DFT results

## α-Si3N4 [P31c]
DFT-LDA results
lattice constant a: 7.738 Å
lattice constant c: 5.608 Å
density: 3.204 g/cm³
mean distance to the nearest neighbour: 1.724 Å
observed: a = 7.766 Å (α), density 3.2 g/cm³ (α, ceramic, hot pressed)

## N7 Nb2 Ti5 [C2/m, no. 12], C2/m order with 48% unlike pairs
GGA-PBE results
lattice constant a: 10.10 Å
lattice constant b: 3.036 Å
lattice constant c: 9.124 Å
density: 6.241 g/cm³
mean distance to the nearest neighbour: 2.119 Å
β of the conventional cell: 95.70 °